* N diffusion along the symmetric tilt grain boundary of hcp Ru with boundary plane (11-24) and tilt axis [1-100]: RPBE (remark: the same calculation in r2SCAN missed its lab check) diffusion barrier of interstitial N along [1-100] 1.49 eV, diffusion barrier of interstitial N along [22-4-3] 1.18 eV
* nitrogen interfacial diffusion at the coincidence-lattice interface of Ir(111) against Ta-terminated WC-type TaN(0001), domain-matched at 16:13 surface unit cells, 13.9° twist, TaN carrying strains of 2.7% and 2.7%: RPBE (remark: the same calculation in r2SCAN missed its lab check; an idealized interface) diffusion barrier of interstitial N along [-101] 1.64 eV, diffusion barrier of interstitial N along [1-21] 1.64 eV
* N lattice diffusion in face-centred cubic Au: RPBE (remark: the same calculation in r2SCAN missed its lab check) N interstitial migration energy barrier 0.66 eV